Within r2SCAN on r2SCAN+rVV10 geometries, an N atom (bonded to 2 C and Si, and to Hf of the surface) of intact adsorbed SiMe3(NMe2) on hydroxylated monoclinic HfO2(-111), with 2.3 terminal OH and 2.3 bridging OH per nm² (coverage 0.76 per nm²) is found to have a net Bader charge of the nitrogen atom in the ground state of -1.46 e, a Bader charge on core-ionised N, counting the hole's positive charge of -1.30 e and a ΔN$_{Bader}$ of the adsorbate (core-hole state minus ground state, overestimates charge transfer) of 0.16. Within r2SCAN on r2SCAN+rVV10 geometries, a surface N atom (bonded to 2 H and 2 Si; donating an H bond to O; 1.0 Å below the adsorbate-free surface's top heavy atom) beside reacted hexafluoroacetylacetone (enol) (split into C5HF6O2 (with no bond to the surface) and H (on N)) on amorphous Si$_{3}$N$_{4}$ (NH$_{2}$: 4.3 nm⁻², NH: 4.3 nm⁻²) (0.86 nm⁻² coverage) (remark: one small patch, and a learned potential made the glass; the surface is metastable, as it has a lower form; other products may be lower) is found to have a net Bader charge of the nitrogen atom in the ground state of -1.78 e and a Bader charge on core-ionised N, counting the hole's positive charge of -1.57 e. Within DFT-r2SCAN, Ge on Ga's site next to interstitial H in wurtzite GaN (P63mc) (charge 0, atom: N with 3 Ga at 1.98 Å and 1 Ge at 2.02 Å, 2.0 Å from the defect) is found to have a net Bader charge on N in the ground state of -1.59 e and a change in N Bader charge relative to the perfect crystal of 0.02 e. Within DFT-r2SCAN, P on Al's site in wurtzite AlN (P63mc) (charge +2) is found to have a mean QTAIM charge q(N) of 4 atoms 1.7 Å from the centre of the defect of -2.27 e, a mean QTAIM charge q(Al) of 12 atoms 3.1 Å from the centre of the defect of 2.40 e and a QTAIM charge of a single N atom 3.1 Å away from the defect centre of -2.39 e. An N atom (in C7H13HfN2; bonded to 2 H and Hf; accepting an H bond from O) of the adsorbed product of the step O-Hf(C5H5)(NMe2)2* + NH3 → O-Hf(C5H5)(NH2)(NMe2)* + HNMe2 (earlier: HfCp(NMe2)3 binds at O-H and loses NMe2 as HNMe2) on α-cristobalite SiO2(101) with 4.9 single silanols per nm² (coverage 0.61 per nm²) was studied in r2SCAN on r2SCAN+rVV10 geometries (remark: the product may have lower forms), where its net Bader charge of the nitrogen atom in the ground state equals -1.40 e, its Bader charge on core-ionised N, counting the hole's positive charge equals -1.32 e and its ΔN$_{Bader}$ of the adsorbate (core-hole state minus ground state, overestimates charge transfer) equals 0.15. An N atom (bonded to 2 N) of intact adsorbed benzotriazole on clean Si(100)-p(2×2) surface with asymmetric dimers (0.85 nm⁻² coverage) was studied in r2SCAN on r2SCAN+rVV10 geometries (remark: less sure, as electrons probably drifted into a level that the hole pulls down), where its Bader charge on core-ionised N, counting the hole's positive charge equals -0.36 e and its ΔN$_{Bader}$ of the adsorbate (core-hole state minus ground state, overestimates charge transfer) equals 0.53. Within r2SCAN on r2SCAN+rVV10 geometries, an N atom (bonded to 2 H and C, and to Al of the surface) of intact adsorbed aniline on clean α-Al$_{2}$O$_{3}$(0001) (0.73 nm⁻² coverage) is found to have a net Bader charge of the nitrogen atom in the ground state of -1.35 e, a Bader charge on core-ionised N, counting the hole's positive charge of -1.30 e and a ΔN$_{Bader}$ of the adsorbate (core-hole state minus ground state, overestimates charge transfer) of 0.13. An N atom (in C11H24N3Zr; bonded to 2 C and Zr) of reacted ZrCp(NMe2)3 (turned into C11H24N3Zr (with H from the slab, on Ga and O)) on amorphous InGaZnO$_{4}$ with a surface OH density of 6.9 nm⁻² (0.86 nm⁻² coverage) was studied in r2SCAN on r2SCAN+rVV10 geometries (remark: one small patch, and a learned potential made the glass; the surface is metastable, as it has a lower form; other products may be lower), where its net Bader charge of the nitrogen atom in the ground state equals -1.26 e, its Bader charge on core-ionised N, counting the hole's positive charge equals -1.20 e and its ΔN$_{Bader}$ of the adsorbate (core-hole state minus ground state, overestimates charge transfer) equals 0.16. An N atom (in C3H10NSi; bonded to H and Si, and to 2 Zr of the surface) of reacted SiMe3(NHSiMe3) (split into C3H9Si (on O) and C3H10NSi (on Zr)) on clean monoclinic ZrO$_{2}$($\bar{1}$11) slab (0.75 nm⁻² coverage) was studied in r2SCAN on r2SCAN+rVV10 geometries (remark: other products may be lower), where its net Bader charge of the nitrogen atom in the ground state equals -1.77 e, its Bader charge on core-ionised N, counting the hole's positive charge equals -1.47 e and its ΔN$_{Bader}$ of the adsorbate (core-hole state minus ground state, overestimates charge transfer) equals 0.28.